First-principles data

## Au2 In1 Zn3 in P-4m2, No. 115
HSE06 results
ΔHf: -0.17 eV/atom

## Al2 Ga2 P3 Sb1 in Amm2, No. 38
PBEsol results
volume per atom: 22.3 Å³/atom

## Mn2Fe4Al5Sn in Imm2
MACE-MPA-0 (machine-learned potential) results
polycrystalline transverse sound velocity: 3.144 km/s
θD from elastic constants: 417.1 K

## Ca1 Ir1 Pt1 Si2 in I-4m2, No. 119
LDA results
remark: without LO-TO splitting
top zone-centre optical mode: 500 cm⁻¹

## Mg2 O8 Pb1 Sn1 Zn2 in C2/m, No. 12
r2SCAN+rVV10 results
remark: doubtful
harmonic mean of the directional hole effective masses: 3.203 mₑ

## boron phosphide in R-3m, No. 166
HSE06 results
calculated band gap Eg: 1.51 eV
experiment: BP (adamantine, F-43m): band gap = 2.0 eV (300 K)

## Hg1 Mg2 Se5 Zn2 in R3m, No. 160
PET-OMat-S (machine-learned potential) results
volume per atom: 26.3 Å³/atom

## MnP-type nickel monosilicide in Pnma, No. 62, -3% uniaxial strain along [001], other dimensions held
PET-OMAD-S (machine-learned potential) results
E(ε) − E(0): 7.492 meV/atom
uniaxial stress (tension positive): -6.886 GPa

## Be1 Na1 Sb1 in P4/nmm, No. 129
PBEsol results
single-crystal elastic constant C44: -0.66 GPa

## ordered Mg0.5Zn0.5O in C2/m, No. 12, at 5 GPa
HSEsol results
calculated band gap Eg: 4.12 eV
experiment: Mg0.5Zn0.5O (alloy): band gap = 4.5 eV (film)

## Ba3 Nb1 Se9 Sr1 Ta1 in P3m1, No. 156
MACE-MPA-0 (machine-learned potential) results
remark: without LO-TO splitting
top zone-centre optical mode: 252 cm⁻¹

## ruthenium monoboride in P63/mmc, No. 194
CHGNet 0.3.0 (machine-learned potential) results
volume per atom: 10.2 Å³/atom